Crystal	System	Method	Remark	Result
α-cristobalite SiO2(101) with 4.9 single silanols per nm²	band of the bend of OH bonded to Si (mixed with the Si-O stretch of OH bonded to Si; one mode per cell) at the reacting site after the step O-MoCl3(OH)* + H2O → O-MoCl2(OH)2* + HCl (earlier: MoCl5 binds at O-H and loses Cl as HCl, then H2O replaces the grafted group's Cl with OH, releasing HCl), 1.6 nm² cell	rev-vdW-DF2	not checked against measurements; the product may have lower forms	IR intensity per cell with the field normal to the surface 0.1 km/mol
HfO2(-111) (monoclinic, hydroxylated, terminal OH 2.3/nm², bridging OH 2.3/nm²)	band of the symmetric Hf-O stretch of OH bonded to two Hf (mixed with the bend of OH bonded to two Hf; one mode per cell) at the reacting site after the step OH* + MeSO3H → O3SMe* + H2O, cell covering 1.3 square nanometres	rev-vdW-DF2	not checked against measurements; the product may have lower forms; less sure, as it couples to atoms that were held	IR intensity per cell with the field normal to the surface 9.8 km/mol
clean Mo(110)	band of the antisymmetric N-C stretch of CH bonded to two C and N (mixed with the rock of CH3 bonded to C; C-C stretch of CH3 bonded to C; one mode per cell) at the reacting site after the step SiH3(NiPr2) → SiH3* + NiPr2*, cell covering 1.1 square nanometres	GGA-PBEsol	not checked against measurements; the product may have lower forms	IR intensity per cell with the field normal to the surface 0.0 km/mol
clean Au(111)	band of the rock of CH3 bonded to N (mixed with the antisymmetric N-C stretch of CH3 bonded to N; the 4th highest in wavenumber of 4 such; one mode per cell) at the reacting site after the step SiMe3(NMe2) → SiMe3* + NMe2*, cell covering 1.2 square nanometres	rev-vdW-DF2	not checked against measurements; the real surface's full reconstruction is left out; the product may have lower forms	IR intensity per cell with the field normal to the surface 0.0 km/mol
clean Rh(111)	band of the symmetric N-H stretch of NH2 bonded to two Rh (2 modes per cell) at the reacting site after the step N2H4 → NH2* + NH2* (N2H4 dissociates at its N-N bond), cell covering 1.0 square nanometres	r2SCAN+rVV10	not checked against measurements; the product may have lower forms	IR intensity per cell with the field normal to the surface 3.0 km/mol
pristine Ge(100) in the p(2×2) asymmetric-dimer structure	band of the C-H stretch of CH3 bonded to N (the higher in wavenumber of 2 such; one mode per cell) at the reacting site after the step Hf(NEtMe)4 → Hf(NEtMe)3* + NEtMe*, cell covering 1.3 square nanometres	r2SCAN+rVV10	not checked against measurements; the product may have lower forms	IR intensity per cell with the field normal to the surface 2.2 km/mol
clean Ru(0001)	band of the Ru-S stretch of S bonded to C and three Ru (the lower in wavenumber of 2 such; one mode per cell) at the reacting site after the step EtSH → SEt* + H* (EtSH dissociates at a bond to H), cell covering 1.0 square nanometres	rev-vdW-DF2	not checked against measurements; the product may have lower forms	IR intensity per cell with the field normal to the surface 0.0 km/mol
InGaZnO4 (amorphous, surface OH: 6.9 nm⁻²)	band of the W-F stretch of F bonded to W (one mode per cell) at the reacting site after the step O-WF5* + H2O → O-WF4(OH)* + HF (earlier: WF6 binds at O-H and loses F as HF), cell covering 1.2 square nanometres	GGA-PBEsol	not checked against measurements; one small patch, and a learned potential made the glass; the product may have lower forms	IR intensity per cell with the field normal to the surface 35 km/mol
(10-10) surface of AlN with one NH2 group bonded to each outermost aluminum and one hydrogen atom to each outermost nitrogen	band of the N-H stretch of weakly hydrogen-bonded NH bonded to Al and Hf (one mode per cell) at the reacting site after the step N-H* + Hf(NEtMe)4 → N-Hf(NEtMe)3* + HNEtMe, cell covering 0.9 square nanometres	GGA-PBEsol	not checked against measurements; the product may have lower forms	IR intensity per cell with the field normal to the surface 0.3 km/mol
adsorbate-free Si(001)-(2x1)	band of the twist of SiH2 bonded to C and Si (mixed with the antisymmetric Si-C stretch of C bonded to four Si; one mode per cell) at the reacting site after the step Si2H6(g) → Si2H5* + H* (at the two atoms of one dimer (bare Si and bare C)), cell covering 2.4 square nanometres	rev-vdW-DF2	not checked against measurements; the product may have lower forms	IR intensity per cell with the field normal to the surface 1.0 km/mol
clean W(110)	band of the umbrella of CH3 bonded to C (the higher in wavenumber of 2 such; one mode per cell) at the reacting site after the step Ru(dmbd)(CO)3 → Ru(dmbd)(CO)2* + CO* (dmbd = 2,3-dimethylbutadiene), cell covering 1.1 square nanometres	r2SCAN+rVV10	not checked against measurements; the product may have lower forms	IR intensity per cell with the field normal to the surface 2.1 km/mol
clean Ir(111)	band of the symmetric Co-C stretch of CH bonded to two C and Co (one mode per cell) at the reacting site after the step CoCp(CO)2 → Co(C5H5)(CO)* + CO*, cell covering 1.0 square nanometres	GGA-PBEsol	not checked against measurements; the product may have lower forms	IR intensity per cell with the field normal to the surface 1.1 km/mol
Al2O3 (amorphous, surface OH: 7.2 nm⁻²)	band of the bend of OH bonded to Al (mixed with the Al-O stretch of O bonded to two Al and Hf; one mode per cell) at the reacting site after the step O-H* + HfCl4 → O-HfCl3* + HCl, cell covering 1.1 square nanometres	rev-vdW-DF2	not checked against measurements; one small patch, and a learned potential made the glass; other bonds also changed, which the equation doesn't show; the product may have lower forms	IR intensity per cell with the field normal to the surface 94 km/mol
clean Co(0001)	band of the antisymmetric C-H stretch of CH3 bonded to C (2 modes per cell) at the reacting site after the step EtSH → SEt* + H* (EtSH dissociates at a bond to H), cell covering 0.8 square nanometres	rev-vdW-DF2	not checked against measurements; the product may have lower forms	IR intensity per cell with the field normal to the surface 8.9 km/mol
amorphous Si3N4 with 4.3 F and 4.3 NH per nm²	band of the N-H stretch of hydrogen-bonded NH bonded to two Si (2 modes per cell), cell covering 1.2 square nanometres	r2SCAN+rVV10	not checked against measurements; one small patch, and a learned potential made the glass	IR intensity per cell with the field normal to the surface 26 km/mol
(110) face of zinc-blende ZnS covered with one H2S per outermost zinc atom, with one in three molecules dissociated into SH and H	band of the S-H stretch of weakly hydrogen-bonded SH2 bonded to Zn (one mode per cell) at the reacting site after the step S-H* + HfCl4 → S-HfCl3* + HCl, cell covering 1.2 square nanometres	GGA-PBEsol	not checked against measurements; the product may have lower forms; rough, from few k-points	in-plane infrared intensity I_x + I_y per cell 2500 km/mol